{"formula": "beta-Si3N4", "sg": "No. 176", "case": "Si–C defect pair (Si_N–C_N), ground-state structure at each charge state q", "xc": "HSE", "remark": "the pair may not be bound; not checked against measurements", "formation energy relative to the unstrained crystal at -1.5% hydrostatic volume strain, charge -2, Fermi energy at the valence band edge [meV]": 370, "formation energy relative to the unstrained crystal at +1.5% hydrostatic volume strain, charge -2, Fermi energy at the valence band edge [meV]": -379, "formation enthalpy change of the defect in charge state -2 with -2% equibiaxial strain in the (001) plane, Fermi energy at the valence-band edge [meV]": 572, "formation enthalpy change of the defect in charge state -2 with +2% equibiaxial strain in the (001) plane, Fermi energy at the valence-band edge [meV]": -657, "change in defect formation energy at -1% strain under uniaxial stress along [100] for charge state -2, most favorable orientation, Fermi level at the VBM [meV]": -143, "change in defect formation energy at +1% strain under uniaxial stress along [100] for charge state -2, most favorable orientation, Fermi level at the VBM [meV]": -256}
{"formula": "CuAu-I ordered InGaAs2", "sg": "P-4m2", "case": "In on As's site, an ordered alloy, in its lowest form at each charge", "xc": "HSE", "remark": "the spin is unsure; not checked against measurements", "formation energy relative to the unstrained crystal at -1.5% hydrostatic volume strain, charge +1, Fermi energy at the valence band edge [meV]": 95, "formation energy relative to the unstrained crystal at +1.5% hydrostatic volume strain, charge +1, Fermi energy at the valence band edge [meV]": -97, "formation enthalpy change of the defect in charge state +1 with +2% equibiaxial strain in the (001) plane, Fermi energy at the valence-band edge [meV]": -167, "change in defect formation energy at -1% strain under uniaxial stress along [100] of the tetragonal cell for charge state +1, most favorable orientation, Fermi level at the VBM [meV]": -12, "change in defect formation energy at +1% strain under uniaxial stress along [100] of the tetragonal cell for charge state +1, most favorable orientation, Fermi level at the VBM [meV]": -77}
{"formula": "wurtzite ZnO", "sg": "No. 186", "case": "Zn-site Sc, ground-state structure at each charge state q", "xc": "HSE", "remark": "not checked against measurements", "formation energy relative to the unstrained crystal at -1.5% hydrostatic volume strain, charge +1, Fermi energy at the valence band edge [meV]": 80, "formation energy relative to the unstrained crystal at +1.5% hydrostatic volume strain, charge +1, Fermi energy at the valence band edge [meV]": -78, "formation enthalpy change of the defect in charge state +1 with -2% equibiaxial strain in the (001) plane, Fermi energy at the valence-band edge [meV]": 169, "formation enthalpy change of the defect in charge state +1 with +2% equibiaxial strain in the (001) plane, Fermi energy at the valence-band edge [meV]": -191, "formation energy change ΔE_form at the VBM for defect charge +1 (uniaxial stress ∥ [100], -1% strain) [meV]": 42, "formation energy change ΔE_form at the VBM for defect charge +1 (uniaxial stress ∥ [100], +1% strain) [meV]": -10}
{"formula": "cubic Nb", "sg": "No. 229", "case": "substitutional Y impurity", "xc": "GGA-PBEsol", "remark": "this method makes the host too soft in shear; a doubtful electronic state; this method missed its lab check", "change in defect formation energy at -1.5% volumetric strain under hydrostatic deformation [meV]": 142, "change in defect formation energy at +1.5% volumetric strain under hydrostatic deformation [meV]": -146, "E_f(ε) − E_f(0) for biaxial strain ε = -2% in the (110) plane [meV]": 94, "E_f(ε) − E_f(0) for biaxial strain ε = +2% in the (110) plane [meV]": -89, "strain-induced shift in formation energy, uniaxial stress along [100], ε = -1% [meV]": 28, "strain-induced shift in formation energy, uniaxial stress along [100], ε = +1% [meV]": -30}
{"formula": "α-Al2O3", "sg": "No. 167", "case": "O-site Te, ground-state structure at each charge state q", "xc": "HSE", "remark": "not checked against measurements", "ΔE^f (q = 0, hydrostatic, ΔV/V0 = -1.5%) [meV]": 684, "ΔE^f (q = 0, hydrostatic, ΔV/V0 = +1.5%) [meV]": -674, "formation enthalpy change of the defect in charge state 0 with -2% equibiaxial strain in the (001) plane [meV]": 1453, "formation enthalpy change of the defect in charge state 0 with +2% equibiaxial strain in the (001) plane [meV]": -1440, "change in defect formation energy at -1% strain under uniaxial stress along [100] for charge state 0, most favorable orientation [meV]": 241, "change in defect formation energy at +1% strain under uniaxial stress along [100] for charge state 0, most favorable orientation [meV]": -277}
{"formula": "diamond cubic Si", "case": "Zn–S defect pair (Zn_Si–S_Si), ground-state structure at each charge state q", "xc": "HSE", "formation energy relative to the unstrained crystal at -1.5% hydrostatic volume strain, charge +1, Fermi energy at the valence band edge [meV]": 17, "formation energy relative to the unstrained crystal at +1.5% hydrostatic volume strain, charge +1, Fermi energy at the valence band edge [meV]": -22, "strain-induced change in formation energy of the defect in charge state +1 with the Fermi level at the valence band maximum, most favourable orientation, (001) biaxial strain of -2% [meV]": 9, "change in defect formation energy at -1% strain under uniaxial stress along [110] for charge state +1, most favorable orientation, Fermi level at the VBM [meV]": 18, "change in defect formation energy at +1% strain under uniaxial stress along [110] for charge state +1, most favorable orientation, Fermi level at the VBM [meV]": 2}
{"formula": "monoclinic HfO2", "sg": "No. 14", "case": "Li–Ti defect pair (Li_i–Ti_Hf), ground-state structure at each charge state q", "xc": "HSE", "remark": "the supercell may bias an open shell's anisotropy; not checked against measurements", "formation energy relative to the unstrained crystal at -1.5% hydrostatic volume strain, charge -1, Fermi energy at the valence band edge [meV]": 74, "formation energy relative to the unstrained crystal at +1.5% hydrostatic volume strain, charge -1, Fermi energy at the valence band edge [meV]": -57, "formation enthalpy change of the defect in charge state -1 with -2% equibiaxial strain in the (001) plane, Fermi energy at the valence-band edge [meV]": 195, "formation enthalpy change of the defect in charge state -1 with +2% equibiaxial strain in the (001) plane, Fermi energy at the valence-band edge [meV]": -175, "formation energy change ΔE_form at the VBM for defect charge -1 (uniaxial stress ∥ [100], -1% strain) [meV]": 79, "formation energy change ΔE_form at the VBM for defect charge -1 (uniaxial stress ∥ [100], +1% strain) [meV]": -80}
{"formula": "wurtzite GaN", "sg": "P63mc", "case": "Mn on Ga's site next to interstitial F, in its lowest form at each charge", "xc": "HSE", "remark": "not checked against measurements", "formation energy relative to the unstrained crystal at -1.5% hydrostatic volume strain, charge +1, Fermi energy at the valence band edge [meV]": 115, "formation energy relative to the unstrained crystal at +1.5% hydrostatic volume strain, charge +1, Fermi energy at the valence band edge [meV]": -113, "formation enthalpy change of the defect in charge state +1 with -2% equibiaxial strain in the (001) plane, Fermi energy at the valence-band edge [meV]": 316, "formation enthalpy change of the defect in charge state +1 with +2% equibiaxial strain in the (001) plane, Fermi energy at the valence-band edge [meV]": -186, "change in defect formation energy at -1% strain under uniaxial stress along [100] for charge state +1, most favorable orientation, Fermi level at the VBM [meV]": 80, "change in defect formation energy at +1% strain under uniaxial stress along [100] for charge state +1, most favorable orientation, Fermi level at the VBM [meV]": -23}
{"formula": "rutile GeO2", "case": "Ge-site Rh, ground-state structure at each charge state q", "xc": "HSE", "remark": "the supercell may bias an open shell's anisotropy; not checked against measurements", "ΔE^f (q = 0, hydrostatic, ΔV/V0 = -1.5%) [meV]": 74, "ΔE^f (q = 0, hydrostatic, ΔV/V0 = +1.5%) [meV]": -68, "formation enthalpy change of the defect in charge state 0 with -2% equibiaxial strain in the (001) plane [meV]": 49, "formation enthalpy change of the defect in charge state 0 with +2% equibiaxial strain in the (001) plane [meV]": 2, "ΔEf (q = 0) at -1% strain under uniaxial stress along [100] [meV]": 2, "ΔEf (q = 0) at +1% strain under uniaxial stress along [100] [meV]": -4}
{"formula": "HfZrO4", "sg": "Pc", "case": "C on O's site next to La on Hf's site, an ordered alloy, in its lowest form at each charge", "xc": "HSE", "remark": "the pair may not be bound; not checked against measurements", "formation energy relative to the unstrained crystal at -1.5% hydrostatic volume strain, charge -3, Fermi energy at the valence band edge [meV]": 517, "formation energy relative to the unstrained crystal at +1.5% hydrostatic volume strain, charge -3, Fermi energy at the valence band edge [meV]": -486, "formation enthalpy change of the defect in charge state -3 with -2% equibiaxial strain in the (001) plane, Fermi energy at the valence-band edge [meV]": 838, "formation enthalpy change of the defect in charge state -3 with +2% equibiaxial strain in the (001) plane, Fermi energy at the valence-band edge [meV]": -772, "formation energy change ΔE_form at the VBM for defect charge -3 (uniaxial stress ∥ [100], -1% strain) [meV]": 52, "formation energy change ΔE_form at the VBM for defect charge -3 (uniaxial stress ∥ [100], +1% strain) [meV]": -51}
{"formula": "monoclinic Ga2O3", "case": "C–Be defect pair (C_O–Be_Ga), ground-state structure at each charge state q", "xc": "HSE", "remark": "not checked against measurements", "formation energy relative to the unstrained crystal at -1.5% hydrostatic volume strain, charge +3, Fermi energy at the valence band edge [meV]": 102, "formation energy relative to the unstrained crystal at +1.5% hydrostatic volume strain, charge +3, Fermi energy at the valence band edge [meV]": -123, "formation enthalpy change of the defect in charge state +3 with -2% equibiaxial strain in the (001) plane, Fermi energy at the valence-band edge [meV]": -225, "formation enthalpy change of the defect in charge state +3 with +2% equibiaxial strain in the (001) plane, Fermi energy at the valence-band edge [meV]": 425, "formation energy change ΔE_form at the VBM for defect charge +3 (uniaxial stress ∥ [100], -1% strain) [meV]": -126, "formation energy change ΔE_form at the VBM for defect charge +3 (uniaxial stress ∥ [100], +1% strain) [meV]": 127}
{"formula": "zinc-blende GaAs", "sg": "No. 216", "case": "Ga-site Os, ground-state structure at each charge state q", "xc": "HSE", "formation energy relative to the unstrained crystal at -1.5% hydrostatic volume strain, charge +1, Fermi energy at the valence band edge [meV]": -13, "formation energy relative to the unstrained crystal at +1.5% hydrostatic volume strain, charge +1, Fermi energy at the valence band edge [meV]": 14, "strain-induced change in formation energy of the defect in charge state +1 with the Fermi level at the valence band maximum, most favourable orientation, (001) biaxial strain of -2% [meV]": 56, "strain-induced change in formation energy of the defect in charge state +1 with the Fermi level at the valence band maximum, most favourable orientation, (001) biaxial strain of +2% [meV]": 155, "change in defect formation energy at -1% strain under uniaxial stress along [110] for charge state +1, most favorable orientation, Fermi level at the VBM [meV]": 54, "change in defect formation energy at +1% strain under uniaxial stress along [110] for charge state +1, most favorable orientation, Fermi level at the VBM [meV]": 38}
{"formula": "cubic GaP", "case": "P-site Se, ground-state structure at each charge state q", "xc": "HSE", "remark": "not checked against measurements", "formation energy relative to the unstrained crystal at -1.5% hydrostatic volume strain, charge +1, Fermi energy at the valence band edge [meV]": 62, "formation energy relative to the unstrained crystal at +1.5% hydrostatic volume strain, charge +1, Fermi energy at the valence band edge [meV]": -61, "formation enthalpy change of the defect in charge state +1 with -2% equibiaxial strain in the (001) plane, Fermi energy at the valence-band edge [meV]": 172, "formation enthalpy change of the defect in charge state +1 with +2% equibiaxial strain in the (001) plane, Fermi energy at the valence-band edge [meV]": 40, "formation energy change ΔE_form at the VBM for defect charge +1 (uniaxial stress ∥ [110], -1% strain) [meV]": 83, "formation energy change ΔE_form at the VBM for defect charge +1 (uniaxial stress ∥ [110], +1% strain) [meV]": 10}
{"formula": "cubic Y2O3", "sg": "Ia-3", "case": "Ca on Y's site next to Ca on Y's site, in its lowest form at each charge", "xc": "HSE", "remark": "the pair may not be bound; not checked against measurements", "formation energy relative to the unstrained crystal at -1.5% hydrostatic volume strain, charge -2, Fermi energy at the valence band edge [meV]": 101, "formation energy relative to the unstrained crystal at +1.5% hydrostatic volume strain, charge -2, Fermi energy at the valence band edge [meV]": -106, "strain-induced change in formation energy of the defect in charge state -2 with the Fermi level at the valence band maximum, most favourable orientation, (001) biaxial strain of -2% [meV]": 50, "strain-induced change in formation energy of the defect in charge state -2 with the Fermi level at the valence band maximum, most favourable orientation, (001) biaxial strain of +2% [meV]": -279, "change in defect formation energy at -1% strain under uniaxial stress along [110] for charge state -2, most favorable orientation, Fermi level at the VBM [meV]": 10, "change in defect formation energy at +1% strain under uniaxial stress along [110] for charge state -2, most favorable orientation, Fermi level at the VBM [meV]": -52}
{"formula": "MgO", "sg": "Fm-3m", "case": "Li on Mg's site next to N on O's site, in its lowest form at each charge", "xc": "HSE", "remark": "the supercell may bias an open shell's anisotropy; not checked against measurements", "formation energy relative to the unstrained crystal at -1.5% hydrostatic volume strain, charge -1, Fermi energy at the valence band edge [meV]": 51, "formation energy relative to the unstrained crystal at +1.5% hydrostatic volume strain, charge -1, Fermi energy at the valence band edge [meV]": -53, "strain-induced change in formation energy of the defect in charge state -1 with the Fermi level at the valence band maximum, most favourable orientation, (001) biaxial strain of -2% [meV]": 21, "strain-induced change in formation energy of the defect in charge state -1 with the Fermi level at the valence band maximum, most favourable orientation, (001) biaxial strain of +2% [meV]": -143, "change in defect formation energy at -1% strain under uniaxial stress along [110] for charge state -1, most favorable orientation, Fermi level at the VBM [meV]": -18, "change in defect formation energy at +1% strain under uniaxial stress along [110] for charge state -1, most favorable orientation, Fermi level at the VBM [meV]": -71}
{"formula": "4H-SiC", "case": "P–Mg defect pair (P_Si–Mg_Si), ground-state structure at each charge state q", "xc": "HSE", "remark": "not checked against measurements", "formation energy relative to the unstrained crystal at -1.5% hydrostatic volume strain, charge -1, Fermi energy at the valence band edge [meV]": 106, "formation energy relative to the unstrained crystal at +1.5% hydrostatic volume strain, charge -1, Fermi energy at the valence band edge [meV]": -106, "formation enthalpy change of the defect in charge state -1 with -2% equibiaxial strain in the (001) plane, Fermi energy at the valence-band edge [meV]": 207, "formation enthalpy change of the defect in charge state -1 with +2% equibiaxial strain in the (001) plane, Fermi energy at the valence-band edge [meV]": -409, "change in defect formation energy at -1% strain under uniaxial stress along [100] for charge state -1, most favorable orientation, Fermi level at the VBM [meV]": -18, "change in defect formation energy at +1% strain under uniaxial stress along [100] for charge state -1, most favorable orientation, Fermi level at the VBM [meV]": -114}
{"formula": "alpha-quartz SiO2", "sg": "P3221", "case": "vacancy of Si next to interstitial H, in its lowest form at each charge", "xc": "HSE", "remark": "depends on the cell's size; not checked against measurements", "formation energy relative to the unstrained crystal at -1.5% hydrostatic volume strain, charge -1, Fermi energy at the valence band edge [meV]": -143, "formation energy relative to the unstrained crystal at +1.5% hydrostatic volume strain, charge -1, Fermi energy at the valence band edge [meV]": 159, "formation enthalpy change of the defect in charge state -1 with -2% equibiaxial strain in the (001) plane, Fermi energy at the valence-band edge [meV]": -181, "formation enthalpy change of the defect in charge state -1 with +2% equibiaxial strain in the (001) plane, Fermi energy at the valence-band edge [meV]": 305, "change in defect formation energy at -1% strain under uniaxial stress along [100] for charge state -1, most favorable orientation, Fermi level at the VBM [meV]": -84, "change in defect formation energy at +1% strain under uniaxial stress along [100] for charge state -1, most favorable orientation, Fermi level at the VBM [meV]": -12}
{"formula": "bixbyite Sc2O3", "case": "vacancy–Al defect pair (V_O–Al_Sc), ground-state structure at each charge state q", "xc": "HSE", "remark": "not checked against measurements", "formation energy relative to the unstrained crystal at -1.5% hydrostatic volume strain, charge +2, Fermi energy at the valence band edge [meV]": -90, "formation energy relative to the unstrained crystal at +1.5% hydrostatic volume strain, charge +2, Fermi energy at the valence band edge [meV]": 79, "strain-induced change in formation energy of the defect in charge state +2 with the Fermi level at the valence band maximum, most favourable orientation, (001) biaxial strain of -2% [meV]": -48, "strain-induced change in formation energy of the defect in charge state +2 with the Fermi level at the valence band maximum, most favourable orientation, (001) biaxial strain of +2% [meV]": 249, "change in defect formation energy at -1% strain under uniaxial stress along [110] for charge state +2, most favorable orientation, Fermi level at the VBM [meV]": -52, "change in defect formation energy at +1% strain under uniaxial stress along [110] for charge state +2, most favorable orientation, Fermi level at the VBM [meV]": 6}
{"formula": "rhombohedral perovskite AlLaO3", "case": "Sr–Hf defect pair (Sr_La–Hf_Al), ground-state structure at each charge state q", "xc": "HSE", "remark": "rough, as the host's stress is far from linear; not checked against measurements", "ΔE^f (q = 0, hydrostatic, ΔV/V0 = -1.5%) [meV]": 300, "ΔE^f (q = 0, hydrostatic, ΔV/V0 = +1.5%) [meV]": -287, "formation enthalpy change of the defect in charge state 0 with +2% equibiaxial strain in the (001) plane [meV]": -578, "change in defect formation energy at -1% strain under uniaxial stress along [100] for charge state 0, most favorable orientation [meV]": 62, "change in defect formation energy at +1% strain under uniaxial stress along [100] for charge state 0, most favorable orientation [meV]": -74}